Computed values

crystal  symmetry  case  functional  shear modulus [GPa]  Young's modulus (Y) [GPa]
Sc2Ni3Si5  #72  -  DFT-r2SCAN  68.8  179
Cr3As  #223  -  DFT-PBE  122  312
Pb2ThKrO4  #123  -  r²SCAN+rVV10  20  48
Yb3S2F4  #139  -  DFT-PBE  42  109
YIr3B2  #191  -  DFT-r2SCAN  134  343
Mn5Ni3As4  #6  -  DFT-r2SCAN  40  105
ThNi2B2  #15  nonmagnetic calculation  DFT-r2SCAN  57  155
Cr2O(PO4)  #141  -  DFT-PBE  37  103